{"formula": "unsupported c-HfO2(111) film (P-43m, 5 cation layers)", "case": "at -1.5% biaxial strain, bare, held to its symmetry", "xc": "r2SCAN+rVV10", "remark": "not checked against measurements; keeps its phase only while its symmetry is held", "surface stress along the cell's 7.05 Å edge (positive if tensile) [N/m]": 5.79, "surface stress perpendicular to the cell's 7.05 Å edge (positive if tensile) [N/m]": 5.78, "magnitude of the shear surface stress along the cell's 7.05 Å edge [N/m]": 0.01}